Al2IrMn2PtRh2 [P-4m2], P-4m2-ordered, unlike-pair fraction 100% by HSE06 → density of states N(E) averaged over approximately E_F ± 0.4 eV 0.144 states/eV per atom, spin polarization near the Fermi level 23.26 %, maximum spin magnetic moment on a single atom 4.184 Bohr magnetons
Ag2Al2NiRhTi2 [P4mm] by PBEsol → density of states N(E) averaged over approximately E_F ± 0.4 eV 0.573 states/eV per atom, relative energy E_rel (reference: P-4m2 ordering) 61.98 meV/atom